Calculated properties

With PBEsol on r²SCAN+rVV10 geometries, we obtain for a shorted capacitor of polar (Pca21) HfO2 (001) between Mo(110) electrodes (8 cation planes thick, bcc Mo strained to fit the film, abrupt single-domain model, polarization counted from cubic fluorite, with 1/2 N added for each outermost cation at its top interface) (remark: not checked against measurements; such voltages were far off in lab checks, mostly with the wrong sign) a built-in voltage (top electron barrier minus bottom, at zero displacement field) of -0.21 V.
Calculations on a shorted parallel-plate capacitor made of (0001)-oriented WZ Al$_{0.67}$Sc$_{0.33}$N and (111)-oriented, titanium-terminated TiN electrodes (8 cation planes thick, ordered alloy with zigzag chains of the rarer cation, rock-salt TiN strained to fit the film, abrupt single-domain model, with Al in place of all the outermost cations at its top interface) with TASK on r²SCAN+rVV10 geometries (remark: not checked against measurements; the electrode is strained by up to 5.6%; such voltages were far off in lab checks, mostly with the wrong sign) yield a built-in voltage (top electron barrier minus bottom, at zero displacement field) of 0.07 V.
With LDA on r²SCAN+rVV10 geometries, we obtain for a shorted capacitor of polar (Pca21) Hf0.5Zr0.5O2 (111) between Pt(111) electrodes (6 cation planes thick, ordered alloy, fcc Pt strained to fit the film, abrupt single-domain model, polarization counted from cubic fluorite, with 1 O added for each outermost cation at its top interface) (remark: not checked against measurements; an electrode reconstructed; such voltages were far off in lab checks, mostly with the wrong sign) a built-in voltage (top electron barrier minus bottom, at zero displacement field) of 0.60 V.
With LDA on r²SCAN+rVV10 geometries, we obtain for a shorted metal-ferroelectric-metal structure of Pca2_1 Hf$_{0.5}$Zr$_{0.5}$O$_2$(001) with Mo(110) as top and bottom electrodes (8 cation planes thick, ordered alloy, bcc Mo strained to fit the film, abrupt single-domain model, polarization counted from cubic fluorite, with 1/2 O added and 1/2 H added for each outermost cation at its top interface) (remark: not checked against measurements; such voltages were far off in lab checks, mostly with the wrong sign) a built-in voltage (top electron barrier minus bottom, at zero displacement field) of 0.10 V.